Simulation summary

AlBiO3 (No. 12), (001) in-plane biaxial strain of +2%; SevenNet-0 (machine-learned potential) (remark: without LO-TO splitting); highest Γ-point phonon frequency 602 cm^-1